## BaSrScGaSnO3 [P4/nmm, no. 129], (102) face
DFT (PBEsol) results
surface energy: 0.7 J/m2

## Ge3Te2O12 [P213, no. 198]
hybrid DFT (HSE06) results
formation energy: -1.2 eV/atom

## GaB4As5 [I-4]
DFT (r2SCAN) results
shear modulus: 107 GPa
Young's modulus: 249 GPa

## MnV2O7 [R-3, no. 148]
r²SCAN+U results
volume: 15 Å³/atom

## NiHfF7 [P212121]
r²SCAN+rVV10 results
volume: 12 Å³/atom

## Ti3O2 [R-3m, no. 166]
DFT (r2SCAN) results
volume: 11 Å³/atom

## Y16In15AlO48 [P-1, no. 2]
hybrid DFT (HSE06) results
volume: 13 Å³/atom

## ScInZr2N2 [P63/mmc, no. 194]
DFT (r2SCAN) results
volume: 15 Å³/atom

## Tl2HgCdInTa3O14 [P-1]
r²SCAN+rVV10 results
density: 9.38 g/cm³
energy above competing phases: 25 meV/atom
cohesive energy: 5.46 eV/atom

## Be4TeO7 [F-43m, no. 216]
DFT (r2SCAN) results
shear modulus: 122 GPa
Young's modulus: 305 GPa

## LiTaO2 [P63/mmc, no. 194], H interstitial defect (H(i))
r²SCAN+rVV10, against HSE06's band edges results
defect's donor level, below the conduction-band bottom: 0.94 eV
defect's acceptor level, above the valence-band top: 1.76 eV
defect's deepest level, from the nearer band edge: 0.94 eV

## KDyTe2 [R-3m, no. 166]
r²SCAN+rVV10 results
shear modulus: 21 GPa
Young's modulus: 52 GPa